Compound, System, Theory, Remark, Log10 of the rate constant in s⁻¹ (200 °C), Log10 of the rate constant in s⁻¹ (300 °C), Log10 of the rate constant in s⁻¹ (400 °C)
Si ingress at the Al-terminated (110) face of Al3Ti, "starting at the energetically preferred surface site and ending at the preferred site in the first 2.15 Å below the surface, 1.4 Si atoms/nm²", RPBE + harmonic transition-state theory on rescaled rev-vdW-DF2 geometries and vibrations, "not checked against measurements; metastable, as a structure with a displaced host atom lies lower; a lower minimum on the outer side makes the barrier from there higher; the saddle leads to a state with a displaced host atom", -4.9, -2.0, 0.2